DFT results

BrIO2Y2 [P4mm], strained +6.75% in shear between [110] and [001] / HSE06+BSE / BSE refractive index at 589 nm 2.279
SrYO4 [Cm] / HSE06 (remark: doubtful: a missing or small moment may come from starting with too little spin, or none) / softest optical mode frequency at q = 0 (negative if unstable) -190.7 1/cm
Al2N7Sc2Y3 [R-3m] / PET-MAD-S 1.6 (machine-learned potential) / shear modulus (VRH average) 112.7 GPa / aggregate Young's modulus Y (VRH) 279.4 GPa / stiffness matrix element C11 328.0 GPa / stiffness matrix element C12 120.8 GPa / stiffness matrix element C13 77.77 GPa / stiffness matrix element C33 402.3 GPa
CsCl-type zirconium cobalt / HSE06 (remark: not the ground state) / density of states within about 0.2 eV of the Fermi energy 0.352 states/eV per atom / near-E_F spin polarization 42.94 % / largest on-site spin moment 1.768 Bohr magnetons
Be3O5Zn2 [R3m] / vdW-DF2 / theoretical smallest valence-to-conduction band gap at the same k-point 1.697 eV; vs expt.: Be0.6Zn0.4O (alloy, wurtzite, P63mc): band gap = 5.01 eV
carborundum [Imm2], at 4 GPa / PBEsol on HSE06 bands + spin-orbit coupling (remark: doubtful) / hole mobility at 300 K averaged over x, y and z 789.3 cm2/V·s; vs expt.: SiC (phase not stated) at ambient pressure: hole mobility = 40 cm²/(V s) (single crystal, 300 K)
NbSe8TaY2 [C2] / PET-OMAD-S (machine-learned potential) (remark: without LO-TO splitting) / top zone-centre optical mode 268 1/cm
MgYAgCu [F-43m] / HSE03 / density of states within about 0.2 eV of the Fermi energy 0.711 states/eV per atom / average Fermi velocity 5.409 10⁵ m/s